DFT results

Crystal & Space group & Functional & Energy of the lowest competing structure found in a search relative to this crystal [meV atom⁻¹] \\
\hline
hexagonal Li3AgGe (lithium silver germanide) & P63/mmc & a search for other structures (r2SCAN+rVV10, from learned potentials' guesses) & -80 \\
Na6Si2O7 & R-3 & a search for other structures (PBEsol, from learned potentials' guesses) & -29 \\